Computed values

- famatinite Cu$_3$SbS$_4$ [#121], zinc atom occupying a copper lattice site (site 2 of 2), Zn doping level: 8.33%: LDA electronic density of states near the Fermi level (within about 0.4 eV) 0.322 states/eV per atom
- monoclinic wolframite ScNbO$_4$ (001) surface, thickness t = 10.1 Å: PBE (remark: doubtful: it includes the strain energy of another functional's geometry) γ$_{surf}$ 1.10 J/m²
- HfSSe [P-3m1], P substituting for S, 12.5% P: rev-vdW-DF2 (remark: doubtful) net μ$_{spin}$ per cell 0.208 Bohr magnetons, largest local spin magnetic moment μ$_{spin}$ 0.028 Bohr magnetons
- In2GaN3 [P63mc], C substituting for N (next to 1 Ga and 3 In), 16.7% C: MS2 calculated E$_{LUMO}$ − E$_{HOMO}$ 0.000 eV
- TiSi, (010)-oriented film, ca. 10 Å thick, outermost titanium exchanged for zirconium: SCAN electronic density of states near the Fermi level (within about 0.2 eV) 0.576 states/eV per atom
- In$_2$GaSb$_2$As [#8]: MACE-MPA-0+D3(BJ) (machine-learned potential) atomic volume 30.5 Å³/atom
- Cs$_4$SnPb$_3$Br$_{12}$ [#229]: r²SCAN (remark: doubtful: the cell and its end members may not have kept one structure) formation energy referenced to the Pm$\bar{3}$m phases of CsPbBr$_3$ and CsSnBr$_3$ 1.030 meV per atom
- tolbachite (CuCl2) [C2/m], sheet, 2 layers: LDA+U net spin moment 0.33 μB per atom
- Ca$_4$HfZr$_3$Te$_{12}$ [#2]: PET-MAD-S 1.6 (machine-learned potential) G$_{Hill}$ 21.83 GPa, Young's modulus (Voigt–Reuss–Hill average) 56.25 GPa, highest Γ-point phonon frequency of the simulation cell 212.6 cm-1, formation energy referenced to the Pnma phases of CaHfTe$_3$ and CaZrTe$_3$ -0.342 meV per atom
- SiO$_2$ (110) surface [#20], thickness t = 13.1 Å: LDA electron affinity χ 5.12 eV [observed: SiO2 (phase not stated): electron affinity = 0.9 eV]
- Td-WTe$_2$, isolated sheet, 1L: SevenNet-l3i5 (machine-learned potential) (remark: doubtful: it includes the strain energy of another functional's geometry) formation enthalpy -0.13 eV atom⁻¹
- WMoGeSi$_3$ [#99], neutral silicon-site vacancy (next to 1 Ge, 4 Mo, 4 Si and 1 W), 24 atoms/cell: PBEsol average nearest-neighbor outward relaxation at the defect site -0.027 angstrom, maximum change in position of a host atom 0.170 angstrom
- Zn2GeSiN4 [Pc]: PBE atomic volume 11.1 Å³/atom
- CdHgSSe (11$\bar{2}$0) surface [#156], thickness t = 8.4 Å: PBE electron affinity χ 4.33 eV
- GaAlNP (11$\bar{2}$0) surface [#156], thickness t = 7.0 Å: r²SCAN electron affinity χ 3.80 eV
- Cd$_3$ZnTe$_2$S$_2$ [#35]: PET-MAD-S 1.6+D3(BJ) (machine-learned potential) incompressibility 52 GPa